Calculated properties

1. a-SiO₂ with 4.1 F atoms/nm², etch step (*O)SiF3 + COF2(g) → *OCOF + SiF4(g) (COF2 breaking the last Si-O back bond; once the site has reacted with 2 HF), Si site, reactant r(Si-F) = 1.56, 1.57, 1.57 Å and r(Si-O) = 1.60 Å, rupture of the 1.60 Å bond, A_cell = 1.45 nm²: r2SCAN+rVV10 (remark: one patch of a glass that a learned potential made; one site of one small amorphous model; the surface is metastable, as it has a lower form) Si-F distance at the transition state (a bond that the reaction forms) 1.83 Å, O-C distance at the transition state (a bond that the reaction forms) 1.75 Å, scissile F–C bond length in the transition structure 1.66 angstrom, scissile Si–O bond length in the transition structure 1.74 angstrom, transition-state imaginary frequency ν‡ (lower limit) 302 1/cm
2. β-Si3N4(10-10) with 4.5 NH2 and 4.5 NH per nm², etch step (*N)2SiF2 + HF(g) → (*N)SiF3 + *NH (HF breaking the Si-N back bond; once the site has reacted with 1 HF), 1.32 nm² cell: r2SCAN+rVV10 Si-F distance at the transition state (a bond that the reaction forms) 2.17 Å, N-H distance at the transition state (a bond that the reaction forms) 1.15 Å, scissile F–H bond length in the transition structure 1.30 angstrom, scissile Si–N bond length in the transition structure 1.88 angstrom, transition-state imaginary frequency ν‡ (lower limit) 382 1/cm